Formula	Symmetry	System	Theory	Volume [Å³/atom]
tetragonal ZnGe4S5	No. 139	at 6 GPa	PBEsol	17.1